Simulation summary

[DFT (r2SCAN)] PbBeCTe (I2_12_12_1): volumetric mass density = 6.112 g/cm³, ⟨d_NN⟩ = 2.131 Å, a-axis lattice constant = 4.543 Å, b = 5.196 Å, cell length c = 16.38 Å, Pb-site bond length averaged over the 2 nearest neighbours = 2.347 Å